## galena (PbS) (Fm-3m), (001) surface, 9.0 Å film
HSE06@PBE results
calculated minimum vertical band gap: 1.464 eV
experimental value: bulk PbS (rocksalt, Fm-3m): smallest direct gap 0.41 eV (300 K, direct)

## Sb4Se3Te3 (P-1, #2), (1 1 0) surface, film 14.0 angstroms in thickness
HSE06 results
electron affinity χ: 4.36 eV

## cobalt fluoride CoF3 (R-3c, #167)
PBE results
remark: not the ground state
N(E) within ~0.2 eV of E_F: 1.063 states/eV per atom
spin polarization P close to the Fermi level: -63.70 %
maximum spin magnetic moment on a single atom: 2.235 μ_B
experimental value: ordered moment 4.4 μB (for Co, 4.2 K)

## Zr3SiGe2N8 (C2, #5)
PET-OMat-S+D3(BJ) (machine-learned potential) results
remark: doubtful: the cell and its end members may not have kept one structure
energy relative to the composition-weighted average of Zr3Ge3N8 and Zr3Si3N8 in their C2 forms: 33.69 meV atom⁻¹

## SrCdAs2O7 (P-1, #2)
r2SCAN results
remark: doubtful: it includes the strain energy of another functional's geometry
E_form: -1.89 eV per atom

## copper zinc lead sulfide Cu2ZnPbS4 (I-4, #82), (1 0 0) surface, film 8.3 angstroms in thickness
revPBE+D3(BJ) results
electron work function: 4.49 eV

## 2H-MoSe2, neutral hydrogen in an interstitial position, supercell of 24 atoms
PBE+D3(BJ) results
maximum host-atom displacement: 0.053 Å

## CdAs2O6 (P-31m), (11-20) surface, 9.8 Å film
HSE06@PBE results
E_vac − E_VBM: 8.90 eV

## Hf2ZrTiS8 (P2/m)
PBE+D3(BJ) results
calculated E_g: 0.32 eV

## lanthanum manganese silicide LaMnSi2 (Cmcm, #63), (0 0 1) surface, film 6.0 angstroms in thickness
PBEsol results
average nearest-neighbour interatomic distance: 2.525 Å
film thickness t from the outermost nuclear positions: 4.212 Å
shortest interatomic contact: 2.305 Å

## CuAl4 (I4/m)
MACE-MPA-0 (machine-learned potential) results
E_form: -0.01 eV per atom

## ZrGa3 (I4/mmm), Sc substituting for Zr, 1 in 9
PBEsol results
energy of substitution: 0.23 eV

## KO3Br (R3m, #160), neutral bromine self-interstitial, supercell of 45 atoms
r²SCAN0 results
remark: doubtful
calculated widest band gap in the vicinity of the Fermi level: 3.439 eV

## Ti2TaNi2PdGe3 (Amm2, #38)
PBE results
cell volume per atom: 14.8 A^3/atom

## α-quartz SiO2 (P3_221, #154), (0001) surface, film 9.1 angstroms in thickness
revPBE+D3(BJ) results
calculated E_g: 3.83 eV
experimental value: bulk SiO2 (quartz, P3121): band gap 9.0 eV (approximate)

## Ta2CP (P4/mmm, #123)
PBE+rVV10L results
N(E) within ~0.4 eV of E_F: 0.451 states/eV per atom

## NaSbTe2 (R-3m, #166), (11-20) surface, film 10.9 angstroms in thickness
MS2 results
remark: doubtful: it includes the strain energy of another functional's geometry
surface energy γ: 0.39 J/m²

## tantalum tungsten silicide TaW2Si6 (C2/m, #12), neutral silicon vacancy (next to 5 Si and 5 W), 27-site supercell, all Δμ = 0 relative to the elemental phases
MACE-MPA-0 (machine-learned potential) results
formation energy E_f: 1.92 eV

## eta-AuSn4 (Ccce, #68)
revPBE results
calculated E_g: 0.00 eV

## D024 HfPd3 (P6_3/mmc, #194), (0001) surface, film 7.0 angstroms in thickness
r2SCAN results
electron work function: 4.95 eV

## c-BAs
LAK results
remark: doubtful: it includes the strain energy of another functional's geometry
E_form: -0.09 eV per atom

## lanthanum bismuth oxide La2BiO2 (I4/mmm, #139), antimony on the bismuth site, site fraction 1/5
PBE+D3(BJ) results
remark: doubtful: it includes the strain energy of another functional's geometry
energy of substitution: -0.07 eV

## Zr4AgCu (C2/m), (100) surface, 11.4 Å film
PBEsol results
average nearest-neighbour interatomic distance: 2.825 Å
film thickness t from the outermost nuclear positions: 9.252 Å
shortest interatomic contact: 2.750 Å

## intermetallic TiNbRu2 (P4/mmm, #123)
PBE results
N(E) within ~0.2 eV of E_F: 0.751 states/eV per atom
mean carrier speed at the Fermi energy: 3.539 10⁵ m/s

## intermetallic Na2LiSn (P6_3/mmc, #194)
PET-OMat-S (machine-learned potential) results
B_0: 20 GPa

## intermetallic WMo3 (C2/m, #12), (1 0 0) surface, film 8.9 angstroms in thickness
r2SCAN results
surface energy γ: 3.15 J/m²

## Mg3Cd3SeTe5 (P3m1)
PBEsol+D3(BJ) results
calculated widest band gap in the vicinity of the Fermi level: 1.066 eV
calculated energy separation between the highest filled and lowest empty states: 1.066 eV

## L10 PdPt (P4/mmm, #123), (1 1 0) surface, film 17.5 angstroms in thickness
MACE-MPA-0 (machine-learned potential) results
surface energy γ: 1.92 J/m²

## rutile TiO2, nitrogen on the oxygen site, site fraction 1/16
SevenNet-0 (machine-learned potential) results
energy of substitution: 4.40 eV

## tungsten molybdenum sulfide WMo2S6 (Cm, #8), 2D sheet, thickness of 2 layers
HSE06@PBE results
remark: doubtful
electron affinity χ: 3.67 eV

## Zn2PI (P3m1, #156), (11-20) surface, film 8.1 angstroms in thickness
revPBE+D3 results
remark: doubtful: it includes the strain energy of another functional's geometry
surface energy γ: 0.52 J/m²

## Cd2GeSiO6 (R3, #146), bismuth on the silicon site, site fraction 1/4
HSE06 results
calculated widest band gap in the vicinity of the Fermi level: 1.266 eV
calculated energy separation between the highest filled and lowest empty states: 0.634 eV
M_tot per cell: 0.993 μ_B
maximum spin magnetic moment on a single atom: 0.185 μ_B